Computed values

| Formula | Space group | Functional | Softest optical mode frequency at q = 0 (negative if unstable) [cm⁻¹] | ρab (phonon-limited, 300 K) [μΩ cm] | c-axis electron-phonon resistivity at 300 K [μΩ cm] | EPC constant λ | Electron mean free path at 300 K [nm] |
|---|---|---|---|---|---|---|---|
| YTi2Ge2 | I4/mmm | DFT (PBEsol) | 135.8 | 32.82 | 26.37 | 0.374 | 4.115 |